DFT results

B<sub>2</sub>FeInO<sub>6</sub> (space group R-3, rhombohedral), -2% axial strain in the [11-20] direction by MACE-MPA-0 (machine-learned potential) (remark: not the ground state) -> ΔE vs. the undeformed cell 3.125 meV/atom, axial stress under uniaxial loading (tensile positive) -4.969 GPa
PbGe4SSe4 (space group R3m) by vdW-DF3-opt1 -> computed min. direct gap 0.280 eV
AgAu<sub>5</sub>In<sub>2</sub> (space group I4/mmm, tetragonal) by HSE06 (remark: doubtful: it relaxed to a cell whose proportions differ from the given one's by over 8%) -> computed energy gap 0.00 eV
O<sub>8</sub>SiZr<sub>3</sub> (space group I-42m, tetragonal) by r2SCAN -> average ε<sub>∞</sub> 4.617, zero-frequency electronic refractive index (directional average) 2.149, refractive index difference n<sub>e</sub> − n<sub>o</sub> -0.069
Ge<sub>5</sub>N<sub>8</sub>Sn (space group F-43m, cubic), +1.6% (001) biaxial strain, out-of-plane dimension fixed by PET-MAD-S 1.6 (machine-learned potential) -> ΔE vs. the undeformed cell 7.834 meV/atom, mean in-plane normal stress in the tension-positive convention 7.247 GPa
Ba<sub>2</sub>La<sub>2</sub>O<sub>2</sub>SSe<sub>2</sub> (space group C2/m, monoclinic) by r2SCAN (remark: doubtful) -> harmonic mean of the directional hole effective masses 1.432 m_e
Ca<sub>3</sub>SrZn<sub>2</sub> (space group P4mm, tetragonal) by r2SCAN -> ΔE<sub>f</sub> -0.15 eV per atom
Co<sub>2</sub>GeNiSi (space group P-6m2, hexagonal) by PET-OMat-S (machine-learned potential) -> lowest optical-branch frequency at the BZ center (negative for an imaginary mode) 92.70 cm^-1